{"formula": "rhombohedral Ba3Pd7Au2", "sg": "No. 166", "xc": "r2SCAN meta-GGA", "first-neighbor distance r(Pd–Au) [Å]": 2.76, "Pd–Pd nearest-neighbor distance [Å]": 2.80, "first-neighbor distance r(Ba–Pd) [Å]": 3.22, "first-neighbor distance r(Ba–Au) [Å]": 3.27}
{"formula": "triclinic TlVI4", "sg": "No. 2", "xc": "r2SCAN+U+rVV10", "first-neighbor distance r(V–I) [Å]": 2.76, "first-neighbor distance r(Tl–I) [Å]": 3.40}